wurtzite GaN [P63mc], Mn on Ga's site next to a vacancy of N, net spin 4 μB at charge +1 and 5 μB at charge 0, in a metastable form at charge +1 | HISS (remark: the carrier changes its orbital on the way; such barriers missed their lab check, and real ones can be far lower) | classical capture barrier from the configuration-coordinate curves (electron capture at charge +1) 1.40 eV | Marcus capture barrier (electron capture at charge +1) 2.26 eV | Marcus capture barrier (hole capture at charge 0) 0.02 eV
monoclinic hafnium oxide, C(O)-V(O) complex, first O site 4-coordinate by Hf, mean 2.20 Å, second O site 4-coordinate by Hf, mean 2.20 Å, spin-only moments 1 μB (charge -1) and 0 μB (charge -2), charge -1 in a higher-lying local minimum | HISS (remark: the host also self-traps holes; such values missed their lab check) | vertical emission energy if radiative (hole capture at charge -2) 4.09 eV | vertical photoionization energy (hole release from charge -1) 5.99 eV
monoclinic ZrO2 [P21/c], Au on Zr's site, charge 0, spin 1/2, about C1 symmetry, nucleus: O with 2 Zr at 2.08 to 2.12 Å and 1 O at 2.38 Å, with the most spin | r2SCAN on HSE06 geometries (remark: this charge is never the stable one; in a test radical the isotropic part was over 25% off the all-electron value) | isotropic ¹⁷O hyperfine coupling a -88.3 MHz | axial ¹⁷O hyperfine coupling b (A∥ = a + 2b) -112 MHz
In2O3 with an amorphous structure, O atom (bonded to 3 In; 3.34 Å from the defect) at an O vacancy (charge 0; the missing O was bonded to 4 In; nearest metals In at 2.0 Å, In at 2.2 Å, In at 2.5 Å, In at 2.5 Å and In at 3.4 Å) | DFT (r2SCAN) (remark: such values missed their lab check; a learned potential made the glass; it may ionize in a larger cell) | quadrupole coupling C_Q of ¹⁷O 5.41 MHz | field-gradient asymmetry η 0.66
amorphous In-Ga-Zn oxide (In:Ga:Zn = 2:1:1), In atom (bonded to 5 O; 3.92 Å from the defect) at an O vacancy (charge 0; the missing O was bonded to 1 In and 2 Ga; nearest metals Ga at 1.1 Å, Ga at 1.7 Å, In at 2.6 Å, In at 3.0 Å and Zn at 3.3 Å) | HSE06 on r2SCAN geometries (remark: such values missed their lab check, which had only other elements; a learned potential made the glass) | quadrupole coupling C_Q of ¹¹⁵In -82 MHz
zirconium carbide [Fm-3m], dissolved Sn, rich limits from the elemental reference phases or the onset of spontaneous vacancy formation, neglecting secondary compound phases | PBEsol on r2SCAN geometries (remark: the same calculation in r2SCAN missed its lab check; this route is in doubt) | equilibrium activation energy of diffusion by Zr vacancies, from its most stable site (Zr-rich) 10.97 eV | equilibrium activation energy of diffusion by Zr vacancies, from its most stable site (C-rich) 9.59 eV
amorphous Al2O3 on amorphous InGaZn4O7, O atom (bonded to 1 Al at 1.72 Å and 2 Zn at 1.89 to 1.90 Å; bonded to the added Zn; 0.3 Å into the amorphous InGaZn4O7 from the interface) at Zn on Al's site (charge -1; 0.2 Å into the amorphous InGaZn4O7 from the interface) in a stack | r2SCAN ΔSCF on HSE06 geometries (remark: atoms' shifts narrowly missed their lab check; one small model of the interface) | core-level O 1s binding-energy shift (relative to the same atom without the defect) -0.96 eV
N2H4 adsorbed on bare Ta(110), coverage 0.81 per nm², intact | rev-vdW-DF2 | shortest bond from adsorbate N to surface Ta 2.35 Å
bare Mo(110), band of the rock of CH3 bonded to Si (mixed with the rock of CH3 bonded to Mo and Si; the higher in wavenumber of 2 such; one mode per cell) at the reacting site before the step Cl* + SiMe3* → SiMe3Cl (earlier: SiMe3Cl dissociates at its bond to Cl), 1.1 nm² cell | r2SCAN+rVV10 | share of the named motion in the band 58 %
a-InZnO (In:Zn = 1:5), Zn atom (bonded to 4 O; 3.97 Å from the defect) at an O vacancy (charge 0; the missing O was bonded to 4 Zn; nearest metals Zn at 1.6 Å, Zn at 1.8 Å, Zn at 1.8 Å, Zn at 2.2 Å and Zn at 2.7 Å) | DFT (r2SCAN) (remark: such values missed their lab check; a learned potential made the glass; it may ionize in a larger cell) | quadrupole coupling C_Q of ⁶⁷Zn -19.5 MHz | field-gradient asymmetry η 0.69
the gas-phase oxidative addition RhCl3 + CH4 → RhH(CH3)Cl3 | r2SCAN-D4//ωB97X-D3(BJ) (remark: the same calculation in ωB97M-V missed its lab check on activation energies; a ground state's spin is unsure; a lower saddle may exist) | activation enthalpy at 298 K (from separated reactants, triplet path) 47.3 kJ/mol
an O vacancy in amorphous In-Ga-Sn oxide (In:Ga:Sn = 1:1:1) | hybrid DFT (HSE06) (remark: a learned potential made the glass; probably too shallow; leaves out levels buried in the valence band; some of its traps are shallow in r2SCAN, and may ionise in a larger cell) | standard deviation over sites of the filled Kohn-Sham defect level (charge 0) 0.36 eV
hydroxylated MgO(111), with 13.1 bridging OH per nm², reaction O-H* + Si2Cl6 → O-Si(SiCl3)Cl2* + HCl (first ligand exchange; SiCl3 = trichlorosilyl), 0.91 nm² supercell | transition-state theory on r2SCAN+rVV10 (remark: this method missed its lab check on barriers) | log10 of the rate constant of crossing the barrier in s⁻¹ (from the start of the path, 400 °C) 8.3
first activated complex formed when an aqueous OH⁻ ion breaks the silicon–oxygen bond of the SiO2 model compound SiF3-OSi(OH)3, 1 further explicit water, etchant at 1 mol/L, associative path; at this point: Si-O forms and H transfer | B3LYP-D4/C-PCM | Si-O distance (bond to the leaving group) 1.582 Å | magnitude of the imaginary frequency 83 cm-1 | Si-O distance (forming bond) 2.545 Å | angle between the forming bond and the bond to the leaving group 83 degrees
N on O's site near the interface of SiO2 on Si(001), 1.3 Å into the amorphous SiO2 from interface 2, at a site bonded to 2 Si | TASK (remark: one site in one model; shallow levels aren't counted; includes a wider rearrangement of the stack) | stable charge across the gap of Si -1 e
Os on Pt's site in free-standing monolayer 1T-PtS2 | hybrid DFT (HSE06) (remark: the defect holds the carrier little better than the perfect sheet does; such values missed their lab check) | transition level above valence band (-1/-2) 3.19 eV | transition level below conduction band (-1/-2) -0.50 eV | transition level relative to the vacuum level (-1/-2) -3.83 eV
an N vacancy with added F near the interface of Si3N4 on Si(001), 0.3 Å into the amorphous Si3N4 from interface 1 | HISS (remark: one site in one model; the carrier is trapped on other atoms nearby; the defect moves or rebonds away from this site; includes a wider rearrangement of the stack; not checked against measurements) | binding energy (positive if bound) relative to a free F atom (Fermi level at mid-gap of Si) 6.96 eV
silicon, point defect Ru(i), net spin moment: 1 μB for charge +1, 2 μB for charge 0 | r2SCAN + one-dimensional multiphonon theory with HSE06 coupling (remark: one charge would lose its carrier to a band; other routes probably dominate; such values missed their lab check badly, and real capture can be far faster) | direct multiphonon capture cross-section at 300 K (hole capture at charge 0) 2.5e-19 cm²
cobalt [Fm-3m], solute Al on the (111) surface, substitutional Al in the Co edge row of a close-packed step (type B, triangular microfacet), Al–Al spacing 7.3 Å along the step, unreconstructed vicinal (332) with 11.3 Å terraces | DFT-PBEsol | height above the unrelaxed step edge 0.05 Å | offset from the unrelaxed step edge towards the lower terrace 0.04 Å | shortest Al-Co distance 2.48 Å
HfZrO4 [Pc], Sr on Hf's site next to a vacancy of O, polar orthorhombic phase, Hf and Zr in alternate (001) planes, charge -1, spin 1/2, on the O site with 2 Hf and 1 Zr at a mean 2.11 Å, about C1 symmetry, nucleus: O with 2 Hf at 2.03 to 2.23 Å and 1 Zr at 2.15 Å, 4.03 Å from the atom with the most spin | hybrid DFT (HSE06) | net p spin on the atom (in its PAW sphere) 0.007 electrons
SiH2Cl2* → SiHCl2* + H* on F-precovered, Si-terminated NbSi2(10-12) (16.3 F/nm²), surface cell area 1.53 nm² | rev-vdW-DF2 (remark: this method missed its lab check on clean surfaces' barriers; the layer has a lower arrangement that the search missed; the surface itself rearranges; counts from the reactant's rearranged layer; may include a further rebuilding of the surface; no saddle, and the path may rise further) | energy of the proposed path's top relative to the gas-phase reactant 0.99 eV
β-Si3N4(0001) with a mixed termination of 6.0 NH2 nm⁻² and 6.0 NH nm⁻², etch step (*N)2SiF2 + HCl(g) + H2O(g) → (*N)SiClF2 + *NH + H2O(g) (HCl breaking the Si-N back bond, with H2O as the proton's relay; once the site has reacted with 1 HF; the site also has a dative bond to *NH2), 1.50 nm² surface cell | r2SCAN+rVV10 | zero-point correction to the reaction energy (from the separated reactants to the separated products) 0.13 eV
InGaZnO4 (R3m) with Pb on 11.1% of the Ga sites (1.4×10²¹ cm⁻³), crystal with Ga and Zn in separate layers, periodic array of neutral dopants, at the undoped r2SCAN lattice, no spin-orbit coupling | TASK on r2SCAN geometries (remark: not checked against measurements) | theoretical mean energy of the majority-spin impurity band in the gap (above the valence band edge) 1.53 eV | theoretical bottom of the majority-spin impurity band in the gap (above the valence band edge) 1.22 eV | theoretical top of the majority-spin impurity band in the gap (above the valence band edge) 1.60 eV | filling of the majority-spin impurity band in the gap 100 % | share on Pb of the majority-spin impurity band in the gap 35 % | share on Pb's neighbors of the majority-spin impurity band in the gap 50 %
monolayer of MoS2, then modified (S replaced by 2 O: 2.9 per nm²), recoil ejection of SO2 from the surface, kick along the outward normal to the group SO2 as a whole with ligands that it shared with its neighbours, which has 1 S-O and 1 O-Mo bonds to the surface and whose S lies 0.87 Å below the highest atom, 1.40 nm² cell at 0 K | r2SCAN+rVV10 on r2SCAN geometries (remark: not checked against measurements) | frozen-atom removal energy (to take neutral SO2 far away with every atom frozen) 3.31 eV